Task: estimate the ωB97M(2)//PBE0-D3(BJ) result for the gas-phase reaction Al(hfac)I2 → AlI2 + hfac (hfac: hexafluoroacetylacetonate) (remark: not checked against measurements).
Answer: 298 K enthalpy of reaction 552.5 kJ mol⁻¹

Q: What does r2SCAN give for rhombohedral Au4Ca3 (R-3, No. 148) (r2SCAN structure)?
A: The Fermi velocity averaged over the Fermi surface is 5.77 ×10⁵ m/s.

Q: What does PBEsol on rescaled r²SCAN geometries give for the H–vacancy complex in hexagonal osmium (P63/mmc, No. 194) (H next to 3 Os, including the vacancy's formation, H taken from H2 gas) (remark: not checked against measurements)?
A: The E_sol (no ZPE) is 3.32 eV and the E_sol incl. r2SCAN ZPE is 3.37 eV.

Task: estimate the HSE06 result for missing oxygen atom in amorphous Ga-Zn oxide with an Ga-to-Zn atomic ratio of 1:2 (156-atom sample no. 6, Fermi level at the conduction band minimum, against ½O2) (remark: a learned potential made the glass; not checked against measurements).
Answer: formation energy of the most favorable site in the +2 charge state 3.57 eV

Task: estimate the PBE0-D3(BJ)/SMD//B3LYP-D4 result for the aqueous cleavage of the Si-N bond of Si(SiH3)(NH2)2-NHSiH3 (a cluster model of silicon-rich nitride) by HF (3 further explicit waters, etchant at 1 mol/L, associative path) (remark: this method missed its lab check).
Answer: Gibbs free energy of the reactant complex relative to the separated reactants at 25 °C 1.2 kJ mol⁻¹, Gibbs free energy of the first intermediate (adduct) relative to the separated reactants at 25 °C -42.9 kJ mol⁻¹, second-intermediate free energy referenced to the free reactants (adduct, 25 °C) -3.0 kJ mol⁻¹, free energy of the Si–O bond-forming transition state TS3 relative to the isolated reactants at 25 °C 29.3 kJ mol⁻¹, ΔG(separated reactants → adduct IM3) at 25 °C -40.2 kJ mol⁻¹ and Gibbs free energy change from the separated reactants to the fourth intermediate (an adduct) at 25 °C -11.6 kJ mol⁻¹

Task: estimate the r²SCAN-D4/SMD//B3LYP-D4 with no outer waters result for the aqueous conversion of [TiO(C2H4NO2)(OH)3(H2O)]²⁻ (distorted octahedral, singlet, ligand bound by 1 amine N) to [TiO(C2H4NO2)(OH)3]²⁻ (trigonal bipyramidal, singlet, ligand bound by 1 amine N) (balanced by liquid water; ligand, in any protonation state: glycinate) (remark: not checked against measurements).
Answer: standard Gibbs energy change (ΔG°, 25 °C) -8.6 kJ mol⁻¹

Q: What does ωB97M-V/SMD//B3LYP-D4 with no outer waters give for the aqueous [Y(HO2)2(H2O)5]⁺ ion (distorted tricapped trigonal prismatic, singlet, ligand bound by 2 O and 2 OH, protonated at coordinated O ×2; ligand, in any protonation state: peroxide)?
A: The lowest Wiberg bond order from Y to the ligand's O is 0.39, the highest Wiberg bond order from Y to the ligand's O is 0.47, the lowest Wiberg bond order from Y to the ligand's OH is 0.25, the highest Wiberg bond order from Y to the ligand's OH is 0.27, the smallest WBI between Y and a coordinated water molecule is 0.21 and the highest Wiberg bond index (WBI) between Y and a coordinated water molecule is 0.30.

Task: estimate the ωB97M-V/SMD//B3LYP-D4 result for the TS1 structure for attack of HF on Ga(OH)2(H2O)-PH2 (a molecular model of GaP) leading to Ga–P cleavage in water (2 further explicit waters, etchant at 1 mol/L, a path on which the metal first binds the new group; at this point: Ga-F forms, Ga-O breaks and 2 H transfers).
Answer: Ga-P WBO (bond to leaving group) 0.94, intrinsic atomic orbital (IAO) charge on the Ga center 1.08 e, leaving P atom charge (IAO) -0.21 e and forming-bond Ga–F Wiberg index 0.19

Q: What does HSE06 give for Co at an interstitial site (Co(i)) in monoclinic hafnium oxide (charge +2, spin 1/2, about Ci symmetry, nucleus: Hf with 7 O at 2.02 to 2.27 Å, 3.29 Å from the atom with the most spin, mean of 2 alike)?
A: The Voronoi spin population of the atom is 0.000 electrons.

Q: What does HSE06 give for one N atom replacing one O atom in amorphous In-Ga-Zn oxide (In:Ga:Zn atomic ratio 2:2:1) (at an O site originally bonded to Zn at 1.91 Å, In at 2.14 Å, In at 2.18 Å, In at 2.25 Å, Fermi level at the conduction band minimum, against ½N2 and ½O2) (remark: a learned potential made the glass; not checked against measurements, and a related check on crystals missed; one site in one model)?
A: The formation energy at charge +1 is 5.81 eV and the formation energy at charge -1 is 4.37 eV.

Task: estimate the ωB97M-V//ωB97X-D3(BJ) result for the InI2 + H⁻ channel of DEA to gaseous InHI2 (remark: not checked against measurements).
Answer: 0 K thermochemical threshold energy 1.96 eV

Task: estimate the LAK on r²SCAN geometries result for an O atom (bonded to 2 Ga and 1 Zn at 1.83 to 1.94 Å) in low-density a-InGaZnO4 (ρ = 4.75 g/cm³) (defect-free, quenched sample 7) (remark: such values missed their lab check; a learned potential made the glass).
Answer: ¹⁷O quadrupole coupling C_Q (eQV_zz/h) 5.32 MHz

Q: What does transition-state theory on rev-vdW-DF2//r²SCAN+rVV10 give for the reaction O-H* + Ru(tmm)(CO)3 → O-Ru(CO)3(tmm·H)* (Ru(tmm)(CO)3 = tricarbonyl(trimethylenemethane)ruthenium) at a full inhibitor layer of bis(dimethylamino)dimethylsilane (bound by SiMe2(NMe2)2 + H* → SiC4H12N* + C2H7N; 2.0 per nm²), less one molecule per cell, on amorphous TiO2 with 4.1 OH/nm² (1.46 nm² cell, gas at 10 Pa) (remark: not checked against measurements; one patch of a glass that a learned potential made; the product can fall back, so it assumes a further step that takes 1 s; with estimated vibrations)?
A: The common logarithm of the net per-site reaction rate in s⁻¹ at 150 °C, competition from other reactions ignored is -8.1, the common logarithm of the net per-site reaction rate in s⁻¹ at 250 °C, competition from other reactions ignored is -9.2 and the common logarithm of the net per-site reaction rate in s⁻¹ at 350 °C, competition from other reactions ignored is -9.9.

Q: What does optB88-vdW//r²SCAN+rVV10 give for the reaction triazole → C2H3N3* (with its ring open; triazole = 1,2,4-triazole) on bare Ru(0001) (1.01 nm² cell) (remark: r2SCAN+rVV10 missed its lab check on barriers)?
A: The transition-state energy relative to the adsorbed state is 0.43 eV and the saddle-point energy relative to the isolated reactants is -0.73 eV.

Q: What does rev-vdW-DF2 give for OH(ads) on NiSi(111) with Ni/Si termination (remark: this method missed its lab check)?
A: The formation energy referenced to gas-phase H2O and H2 is -1.39 eV.

Q: What does PBEsol give for Sn-substituted Pca2₁ HfO2, 6.25% of cation sites ((001) film at -2% biaxial strain, one quasi-random Hf30Sn2O64 cell) (remark: not checked against measurements)?
A: The tr(ε^S)/3 (static, relative) is 20.5, the out-of-plane static dielectric constant at fixed strain is 21.4, the average high-frequency dielectric constant ε∞ is 5.15, the low-frequency dielectric constant along [100], the long axis, at constant strain is 18.3, the ε22^S (static) is 21.9 and the static dielectric tensor component ε33 at fixed strain, with 3 along the polar axis c is 21.4.

Q: What does r²SCAN+rVV10 give for a (10-10) slab in vacuum with 7 cation layers cleaved from bulk wurtzite AlN (space group P6_3mc) (bare) (remark: the same calculation in HSE06 missed its lab check; the k-mesh can miss a band edge)?
A: The ionisation potential from the bulk valence band maximum averaged over the two faces is 6.25 eV.

Task: estimate the r2SCAN result for wurtzite AlN with substitutional Mg (2.08% of cations) and substitutional O (2.08% of anions) (stress-free, one quasi-random Al47MgN47O cell, single domain) (remark: the same calculation in r2SCAN+rVV10 missed its lab check).
Answer: d33 5.1 pm/V, d31 -2.1 pm/V, d15 -2.5 pm/V and thin-film piezoelectric coefficient d33,f along c, substrate-clamped 3.97 pm/V

Task: estimate the r2SCAN result for an O atom (bonded to 1 In and 3 Zn; 3.58 Å from the defect) at interstitial H (charge +1; as a hydroxyl; nearest metals Zn at 2.4 Å, Zn at 2.4 Å, Zn at 2.4 Å, In at 2.5 Å and In at 2.7 Å) in a-InZnO (In:Zn = 1:3) (remark: not checked against measurements; a learned potential made the glass; without the cell's charged background, about 0.2 eV higher per unit of positive charge; with the core hole its sign may differ).
Answer: O 1s binding energy shift without final-state effects, relative to the O average in the defect-free film -0.26 eV and O 1s binding energy shift in the initial-state approximation, relative to the same atom without the defect 0.17 eV

Task: estimate the PBEsol on r²SCAN+rVV10 geometries result for CaHfO3 perovskite (stress-free, space group Pnma, pseudocubic axes a ≤ b ≤ c) (remark: not checked against measurements).
Answer: mean Born dynamical charge of calcium in the a direction 2.36 e, bb component of the Born effective charge tensor averaged over Ca sites 2.45 e, ⟨Z*cc⟩ of Ca 2.45 e, mean Born dynamical charge of hafnium in the a direction 5.55 e, bb component of the Born effective charge tensor averaged over Hf sites 5.63 e and ⟨Z*cc⟩ of Hf 5.63 e

Q: What does PBEsol on r²SCAN geometries give for glide on (110) with slip vector 1/2[1-11] in cubic cobalt aluminide (Pm-3m, No. 221) (under 2% tensile biaxial strain in the plane) (remark: not checked against measurements; the energy rises all the way to the end)?
A: The unstable stacking fault energy γ_usf with in-plane relaxation also allowed is 1373 mJ/m².

Task: estimate the harmonic transition-state theory on RPBE//rev-vdW-DF2 result for the reaction NH2* → NH* + H* on Si-terminated ZrSi2(021) (axes c < a < b).
Answer: log10(kf/s⁻¹) at 200 °C -0.3, log10(kf/s⁻¹) at 300 °C 2.1, log10(kf/s⁻¹) at 400 °C 3.7 and log10 of the backward rate constant in site⁻¹ s⁻¹ at 300 °C and unit coverages 1.6

Q: What does harmonic transition-state theory on rev-vdW-DF2 give for the reaction Mo(OH)Cl4* → MoOCl4* + H* on Mo/Si-terminated tetragonal MoSi2(110) (remark: this method missed its lab check on barriers)?
A: The log10(kf/s⁻¹) at 200 °C is 0.4, the log10(kf/s⁻¹) at 300 °C is 2.6, the log10(kf/s⁻¹) at 400 °C is 4.1 and the log10 of the backward rate constant in site⁻¹ s⁻¹ at 300 °C and unit coverages is 1.8.

Task: estimate the RPBE result for S at the Σ9 (221)[1-10] symmetric tilt grain boundary in fcc Cu (1.3 solute atoms per nm²) (remark: the same calculation in r2SCAN missed its lab check).
Answer: segregation energy at the most favorable segregation site, referenced to the lowest-energy bulk Cu site (negative means segregation is favorable) -0.60 eV

Task: estimate the harmonic transition-state theory on optB88-vdW//rev-vdW-DF2 result for the surface reaction Mo(CH2CHCH2)(CO)_ads → Mo(CH2CHCH2)_ads + CO_ads over Mo(111) (remark: the same calculation in rev-vdW-DF2 missed its lab check on barriers; the saddle has no imaginary mode on a rigid slab).
Answer: log10(kf/s⁻¹) at 200 °C 12.2, log10(kf/s⁻¹) at 300 °C 12.3, log10(kf/s⁻¹) at 400 °C 12.4 and log10 of the backward rate constant in site⁻¹ s⁻¹ at 300 °C and unit coverages 11.0

Task: estimate the r²SCAN molecular dynamics result for the recoil ejection of Cl from the surface of H-terminated Si(100)-(2×1) (one H per dimer atom) after addition of 1.7 HCl per nm² (kick along the outward normal to the Cl atom, which has 1 Cl-Si bond to the surface and is outermost, 1.18 nm² cell at 0 K) (remark: this method missed its lab check on differences between elements' cohesive energies; from the kinematics of one elastic head-on hit from behind, so not a sputtering threshold).
Answer: lowest helium ion kinetic energy that can impart the threshold recoil 13.2 eV, lowest neon ion kinetic energy that can impart the threshold recoil 5.22 eV, lowest argon ion kinetic energy that can impart the threshold recoil 4.84 eV, lowest krypton ion kinetic energy that can impart the threshold recoil 5.78 eV, lowest xenon ion kinetic energy that can impart the threshold recoil 7.21 eV and minimum electron kinetic energy needed to reach the recoil threshold 72.8 keV

Task: estimate the optB88-vdW//rev-vdW-DF2 result for CH2NH(ads) on Al3Sc(111) with Al/Sc termination (remark: the same calculation in rev-vdW-DF2 missed its lab check on binding energies).
Answer: adsorption free energy in the harmonic approximation at 200 °C and 10 Pa -0.81 eV, adsorption free energy in the harmonic approximation at 300 °C and 10 Pa -0.54 eV and adsorption free energy in the harmonic approximation at 400 °C and 10 Pa -0.28 eV

Task: estimate the LAK on r²SCAN geometries result for an O atom (bonded to 2 Ga and 1 Zn at 1.86 to 1.95 Å) in a-In–Ga–Zn–O with cation ratio In:Ga:Zn = 2:1:1 (defect-free, quenched sample 4) (remark: such values missed their lab check; a learned potential made the glass).
Answer: ¹⁷O quadrupole coupling C_Q (eQV_zz/h) 4.37 MHz

Task: estimate the transition-state theory on optB88-vdW//r²SCAN+rVV10 result for the reaction [C3H9O3Si]* + HfCl4 → Cl* + [C3H9O3Si]HfCl3* at a full inhibitor layer of trimethoxy(phenyl)silane (bound by SiPh(OMe)3 → SiC9H13O3* + ½ H2; 1.3 per nm²) on bare W(110) (1.48 nm² cell, gas at 10 Pa) (remark: not checked against measurements; a lower path may exist; from a constrained structure, not a true saddle; the product can fall back, so it assumes a further step that takes 1 s; the top may be a constrained point on the way into the layer; with estimated vibrations).
Answer: common logarithm of the net per-site reaction rate in s⁻¹ at 150 °C, competition from other reactions ignored 1.1, common logarithm of the net per-site reaction rate in s⁻¹ at 250 °C, competition from other reactions ignored 0.0 and common logarithm of the net per-site reaction rate in s⁻¹ at 350 °C, competition from other reactions ignored -2.1

Q: What does PBEsol + transition-state theory with r²SCAN vibrations give for Zr2Si (I4/mcm) (0.2 at.% excess Zr) (remark: the same calculation in r2SCAN missed its lab check on diffusion in compounds; a lower path may exist)?
A: The activation energy for net-transport (non-tracer) diffusion of Zr along the c axis at 300 °C is 2.09 eV, the log10 D_Zr (cm²/s) at 100 °C, ∥ c, net transport, not tracer is -34.0, the log10 D_Zr (cm²/s) at 300 °C, ∥ c, net transport, not tracer is -24.0 and the log10 D_Zr (cm²/s) at 400 °C, ∥ c, net transport, not tracer is -21.3.

Task: estimate the r2SCAN result for an O atom (bonded to 1 In and 2 Ga at 1.81 to 2.12 Å) (the lower in coupling of 2 such) in amorphous In-Ga oxide (In:Ga = 1:1) (defect-free, quenched sample 4) (remark: such values missed their lab check; a learned potential made the glass).
Answer: ¹⁷O quadrupole coupling C_Q (eQV_zz/h) 4.05 MHz and asymmetry ηQ of the quadrupole coupling tensor 0.57

Q: What does ωB97M-V//ωB97X-D3(BJ) give for gaseous IrOBr3⁻ (anion of: tribromooxoiridium)?
A: The GS spin multiplicity is 2.